Computed values

1. alpha-alumina, Ga$_\text{Al}$–C$_\text{Al}$ complex, charge +3, spin 1, about C1 symmetry, nucleus: O with 3 Al at 1.88 to 2.02 Å, with the most spin: HSE06 ¹⁷O isotropic hyperfine coupling constant -26.6 MHz, anisotropic ¹⁷O hyperfine coupling constant b (A∥ = a + 2b) -59.2 MHz, ¹⁷O quadrupole coupling constant -12.1 MHz, asymmetry parameter of the electric-field-gradient (EFG) tensor 0.19, N↑ − N↓ in the atom's Voronoi cell 0.768 electrons, integrated s spin density inside the atomic PAW sphere 0.012 electrons
2. baddeleyite-type hafnium oxide, S$_\text{O}$–Ba$_\text{Hf}$ complex, charge -1, spin 1/2, on the O site with 3 Hf at a mean 2.08 Å, about C1 symmetry, nucleus: O with 3 Hf at 2.10 to 2.15 Å, 2.54 Å from the atom with the most spin: HSE06 (remark: this charge is never the stable one) ¹⁷O isotropic hyperfine coupling constant -13.7 MHz, anisotropic ¹⁷O hyperfine coupling constant b (A∥ = a + 2b) -7.54 MHz, ¹⁷O quadrupole coupling constant 1.71 MHz, asymmetry parameter of the electric-field-gradient (EFG) tensor 0.72, N↑ − N↓ in the atom's Voronoi cell 0.045 electrons, integrated s spin density inside the atomic PAW sphere 0.002 electrons